Q: What does r²SCAN give for an O atom (bonded to 3 In at 2.06 to 2.11 Å) in amorphous In-Ga oxide (In:Ga = 2:1) (defect-free, quenched sample 4) (remark: such values missed their lab check; a learned potential made the glass)?
A: The ¹⁷O quadrupolar coupling constant C_Q is 2.11 MHz and the electric field gradient asymmetry parameter is 0.89.

Task: estimate the HSE06 on r2SCAN geometries result for an O atom (bonded to 3 Ga; 3.69 Å from the defect) at interstitial H (charge +1; as a hydroxyl; nearest metals Ga at 2.3 Å, In at 2.8 Å, Ga at 3.0 Å, Zn at 3.1 Å and Ga at 3.2 Å) in amorphous mixed oxide of indium, gallium and zinc in the atomic proportions 1:4:1 (remark: such values missed their lab check; a learned potential made the glass; includes a lasting rearrangement of the glass).
Answer: ¹⁷O quadrupolar coupling constant C_Q 6.63 MHz

Q: What does HSE06 on r2SCAN geometries give for an O atom (bonded to 3 In and 1 Zn; 3.42 Å from the defect) at an O vacancy (charge +2; the missing O was bonded to 3 In; nearest metals In at 2.1 Å, In at 2.5 Å, In at 2.8 Å, Zn at 3.0 Å and Zn at 3.3 Å) in In-Zn-O in the amorphous phase (In:Zn at. ratio 2:1) (remark: such values missed their lab check; a learned potential made the glass; includes a lasting rearrangement of the glass; the sign means little, as η is near 1)?
A: The ¹⁷O quadrupolar coupling constant C_Q is 3.42 MHz.

Task: estimate the LAK on r2SCAN geometries result for an O atom (neighbours Ga at 1.86 Å (which has 5 O), Zn at 1.88 Å (3 O), In at 2.05 Å (5 O); 3.65 Å from the defect) at an O vacancy holding one H (charge +1; as H on metal; the missing O was bonded to 1 Ga and 3 Zn; nearest metals Ga at 1.8 Å, Zn at 2.1 Å, Zn at 2.4 Å, Zn at 2.5 Å and In at 3.2 Å) in amorphous mixed oxide of indium, gallium and zinc in the atomic proportions 3:2:1 (remark: such values missed their lab check; a learned potential made the glass).
Answer: ¹⁷O quadrupolar coupling constant C_Q 4.62 MHz and electric field gradient asymmetry parameter 0.39

Q: What does r²SCAN give for an O atom (bonded to 1 Ga and 2 Zn at 1.82 to 1.92 Å) in amorphous Ga-Zn oxide (Ga:Zn = 1:1) (defect-free, quenched sample 4) (remark: such values missed their lab check; a learned potential made the glass)?
A: The ¹⁷O quadrupolar coupling constant C_Q is 5.00 MHz and the electric field gradient asymmetry parameter is 0.81.

Task: estimate the HSE06 on r2SCAN geometries result for an O atom (bonded to 2 Ga; 3.99 Å from the defect) at an O vacancy (charge 0; the missing O was bonded to 3 Ga; nearest metals Ga at 1.5 Å, Ga at 1.5 Å, Ga at 2.0 Å, Ga at 3.2 Å and Zn at 3.3 Å) in amorphous Ga-Zn oxide (Ga:Zn = 5:1) (remark: such values missed their lab check; a learned potential made the glass).
Answer: ¹⁷O quadrupolar coupling constant C_Q -5.79 MHz

Q: What does LAK on r2SCAN geometries give for an O atom (bonded to 2 In and 1 Ga; 2.86 Å from the defect) at interstitial H (charge -1; as a hydroxyl; nearest metals In at 2.4 Å, In at 2.7 Å, In at 2.7 Å, In at 3.0 Å and Ga at 3.2 Å) in amorphous mixed oxide of indium, gallium and zinc in the atomic proportions 3:1:1 (remark: such values missed their lab check; a learned potential made the glass; the structure isn't a minimum in HSE06; it may ionize in a larger cell; metals trap two of the electrons, and in HSE06 such forms are almost never as stable as charge +1; the sign means little, as η is near 1)?
A: The ¹⁷O quadrupolar coupling constant C_Q is -4.21 MHz.

Task: estimate the HSE06 on r2SCAN geometries result for an O atom (bonded to 3 In and 1 Ga; 3.06 Å from the defect) at interstitial H (charge +1; as a hydroxyl; nearest metals Ga at 2.5 Å, In at 2.6 Å, Ga at 2.7 Å, Ga at 2.8 Å and In at 3.2 Å) in In-Ga-O in the amorphous phase (In:Ga at. ratio 1:2) (remark: such values missed their lab check; a learned potential made the glass).
Answer: ¹⁷O quadrupolar coupling constant C_Q 1.59 MHz